First-principles data

the gas-phase dissociative ionization e⁻ + Al(allyl)Me2 → Al(allyl)Me + CH3⁺ + 2 e⁻ by PBE0-D3(BJ)//ωB97X-D3(BJ) (remark: not checked against measurements) -> thermochemical onset at 0 K 13.20 eV